First-principles data

PtTe$_{5}$ (P2/m), (100) face, 20.4 Å thick film by DFT (r2SCAN) -> mean distance to the nearest neighbour 2.757 Å, distance between the film's outermost nuclei 18.81 Å, shortest distance between two atoms 2.687 Å
LiRhGa2 (Fm-3m), neutral Li vacancy, 64-atom cell by DFT-PBEsol -> density of states within about 0.4 eV of the Fermi level 0.374 states/eV per atom